We ran r2SCAN on monoclinic Zr3Hf3N6SO2 in Cm and found that its O–neighbour distance averaged over the 4 closest atoms is 2.370 Å and its S–neighbour distance averaged over the 4 closest atoms is 2.540 Å.
When monoclinic Lu2Y2S3O3 in C2 is calculated with r2SCAN, the O–neighbour distance averaged over the 4 closest atoms is 2.467 Å and the S–neighbour distance averaged over the 4 closest atoms is 2.691 Å.